DFT results

With HSE06, we obtain for the (110) surface of Sc3HfCu2 (P4mm) (9.0 Å film) a density of states within about 0.2 eV of the Fermi energy of 0.601 states/eV per atom, a spin polarization around the Fermi energy of 13.20 % and a highest spin magnetic moment among all atomic sites of 0.262 μ_B. Calculations on MgAg2GeS4 (I-4) with r2SCAN+rVV10 (remark: doubtful) yield a harmonic mean of the directional hole effective masses of 0.811 m_e.